1. amorphous Ga2O3, Ga atom (with a share of the trapped electrons; neighbours O at 1.91, 1.95 and 1.97 Å; nearest metal Ga at 2.50 Å; 1.67 Å from the defect) at an O vacancy holding one H (charge -1; as H on metal; the missing O was bonded to 3 Ga; nearest metals Ga at 1.7 Å, Ga at 1.9 Å, Ga at 2.1 Å, Ga at 3.1 Å and Ga at 3.3 Å): HSE06 on r²SCAN geometries (remark: such values missed their lab check; a learned potential made the glass; metals trap two of the electrons; includes a lasting rearrangement of the glass) quadrupole coupling C_Q of ⁷¹Ga -27.8 MHz, field-gradient asymmetry η 0.56